| Compound | Symmetry | Case | Functional | Remark | Result |
|---|---|---|---|---|---|
| BaMo3Se3 | P63/m | (10-10) surface | RPBE | on (10−10), next to Ba | barrier to splitting adsorbed CO2 in RPBE 0.75 eV; energy of CO2's fragments side by side in RPBE -0.60 eV |
| samarium gallium germanide Sm₂GaGe | P2₁/m | (101̄)-oriented surface | RPBE | on (10−1), C next to Ga and Sm, O to Sm | barrier to splitting adsorbed CO2 in RPBE 0.86 eV; transition-state energy for splitting CO2 in RPBE -0.76 eV |
| yttrium gallium arsenide Y₂GaAs | Cmcm | (010)-oriented surface | RPBE | on the Y side of (010), next to Ga and Y | barrier to splitting adsorbed CO2 in RPBE 0.80 eV; transition-state energy for splitting CO2 in RPBE -0.86 eV |
| (0001)-oriented Nb₆Ni₇ mu phase surface | - | - | RPBE | on the NbNi side of (0001), C next to Nb and Ni, O to Nb | barrier to splitting adsorbed CO2 in RPBE 0.31 eV |
| hafnium copper germanide Hf₃Cu₂Ge₃ | Cmcm | (130)-oriented surface | RPBE | on (130), next to Hf | barrier to splitting adsorbed CO2 in RPBE 1.07 eV; transition-state energy for splitting CO2 in RPBE -0.91 eV |